Simulation summary

* gaseous Pt(MeCp)⁺, singlet, cation of: (methylcyclopentadienyl)platinum: ωB97X-D3(BJ) shortest center-to-ligand Pt-C distance 2.053 angstrom, longest center-to-ligand Pt–C distance 2.772 angstrom
* CH3Br adsorbed on N-terminated ε-TaN(10-11): rev-vdW-DF2 (remark: this method missed its lab check on binding energies) free energy of adsorption with harmonic vibrational contributions at 200 °C and 10 Pa -0.16 eV, free energy of adsorption with harmonic vibrational contributions at 300 °C and 10 Pa 0.07 eV, free energy of adsorption with harmonic vibrational contributions at 400 °C and 10 Pa 0.28 eV
* rhombohedral yttrium oxyfluoride, As interstitial (As_i): r2SCAN with HSE06 band edges (remark: a lower state may be missing; the guest may have taken a host atom's site; an unsure finite-size correction; the host's gap may be too narrow) (5+/3+) transition level above the valence band 1.26 eV, (5+/3+) transition level below the conduction band 5.38 eV, (3+/+) transition level above the valence band 3.35 eV, (3+/+) transition level below the conduction band 3.29 eV
* antipolar orthorhombic Pbca ZrO2 with a calcium cation fraction of 3.12% and a compensating oxygen-vacancy concentration of 1.56% of O sites, epitaxial constraint: polar phase (001), biaxial strain 0%, orientation of lowest energy for this phase, 1 SQS, Zr31CaO63: HSE06 on r2SCAN+rVV10 geometries (remark: not checked against measurements) HOMO offset relative to the polar Pca2_1 film, with levels aligned at the anions -0.10 eV, CBM relative to the polar Pca21 film's CBM, anion-aligned 0.07 eV
* a-InGaZnO4 (low density, 5.53 g/cc), Zn atom (bonded to 5 O at 1.97 to 2.42 Å), defect-free, melt-quenched sample 1: DFT (r2SCAN) (remark: such values missed their lab check; a learned potential made the glass) ⁶⁷Zn quadrupole coupling C_Q (eQV_zz/h) 15.8 MHz, quadrupolar asymmetry parameter η_Q 0.65
* NH adsorbed on bare Cu(111), coverage 1.14 per nm², intact: r2SCAN+rVV10 net Bader charge of the adsorbate -0.79 e, work function shift upon adsorption -0.25 eV, magnitude of the net Hirshfeld spin moment on the adsorbate 0.00 μB
* amorphous InGaZnO_x (In/Ga/Zn molar ratio 5/1/3), O atom (bonded to 4 In; 3.89 Å from the defect) at an O vacancy (charge 0; the missing O was bonded to 3 In and 1 Ga; nearest metals In at 2.0 Å, In at 2.1 Å, In at 2.3 Å, Ga at 2.6 Å and In at 3.5 Å): DFT (r2SCAN) (remark: not checked against measurements; a learned potential made the glass; it may ionize in a larger cell; with the core hole its sign may differ) initial-state ΔBE(O 1s) vs. the O mean in the defect-free film -0.08 eV, O 1s BE shift (initial state only, same atom, defective minus pristine) -0.18 eV
* a bilayer of MoSSe (S-Mo-Se from the bottom) on MoSe2 midway between AbA BcB and AbA CaC stacking, sites lettered from the bottom, anions in capitals, strained to a common lattice: HSE06-D3(BJ) on r2SCAN+rVV10 geometries (remark: not checked against measurements; sensitive to the layer spacing, which this method didn't relax) ΔE_tot w.r.t. AbA BcB stacking 31.93 meV per unit cell
* rhodium metal, substitutional Ta (TaRh): RPBE (remark: the same calculation in PBEsol missed its lab check) V_rel 3.6 Å^3, formation energy sensitivity to equibiaxial tensile strain in the (111) plane, ∂E_form/∂ε -80 meV/%, strain derivative of the defect formation energy under uniaxial tension along [100] -21 meV/%
* gas-phase reaction BiMe2(OH) → BiMe2 + OH: a collision-limit estimate on CCSD(T)//PBE0-D3(BJ) (remark: not checked against measurements) upper-bound log10 k(p→∞) at 200 °C, with k in s⁻¹ -16.2, upper-bound log10 k(p→∞) at 300 °C, with k in s⁻¹ -10.3, upper-bound log10 k(p→∞) at 400 °C, with k in s⁻¹ -6.2
* a free-standing (11-20) film of 10 cation layers cut from wurtzite (P63mc) GaN, with 1 HCl taken up on each face per 29 Å² cell: one-shot HSE06 on r2SCAN+rVV10 orbitals and geometries (remark: not checked against measurements; sensitive to the arrangement of H; the k-mesh can miss a band edge) IP (average of both sides) 7.60 eV, electron affinity averaged over both surfaces 4.52 eV, calculated bandgap energy (counting any surface states) 3.08 eV
* a Si vacancy near the interface of Si4O5N2 on Si(001), 8.9 Å into the Si from interface 2, at a site bonded to 4 Si: hybrid DFT (HSE06) (remark: one site in one model) net spin polarization N↑ − N↓ in charge state +1 1 μB, shortest Si-Si distance across the vacancy in charge state +1 3.59 angstrom, Hirshfeld spin on the main spin-bearing atom, Si, q = +1 0.38 μB
* complex of Rh(SiH3)Cl2 with HCl resulting from gas-phase silyl group transfer between RhCl3 and SiH4, in the singlet electronic state: ωB97X-D3(BJ) d(Rh–Cl) for the bond broken by the reaction 2.43 angstrom, Mayer bond order of the reaction's scissile Rh–Cl bond 0.47, d(H–Si) for the bond broken by the reaction 3.62 angstrom, Mayer bond order of the reaction's scissile H–Si bond 0.00, Rh–Si separation for the bond created by the reaction 2.27 angstrom, Mayer bond order of the new Rh–Si bond made by the reaction 0.99
* amorphous indium-gallium oxide (1:1 In:Ga), O atom (bonded to 3 Ga at 1.86 to 1.95 Å), defect-free, melt-quenched sample 2: DFT (r2SCAN) (remark: such values missed their lab check; a learned potential made the glass) ¹⁷O quadrupole coupling constant (C_Q) 6.12 MHz, quadrupolar asymmetry parameter η_Q 0.32
* CuAu-I ordered In0.5Ga0.5As, As-on-In antisite (AsIn), total magnetic moment 0 μB for q = +2 and 1 μB for q = +1: r2SCAN + one-dimensional multiphonon theory with HSE06 coupling (remark: depends on where the coupling is taken; such values missed their lab check badly, and real capture can be far faster) direct multiphonon hole capture cross-section at room temperature, charge state +1 2.3e-17 cm²
* nickel monoaluminide (Pm-3m), (3 -1 1)-oriented surface, unreconstructed, vicinal to Al-ended (100), lowest-energy edge termination in PBEsol at midway chemical potentials, whose least coordinated atom is Al with 7 neighbours, with 1 fewer Al atom per period than the crystal and its terraces would have: DFT (PBEsol) (remark: not checked against measurements) specific surface energy (chemical potentials midway between the pure elements' limits) 2.23 J m-2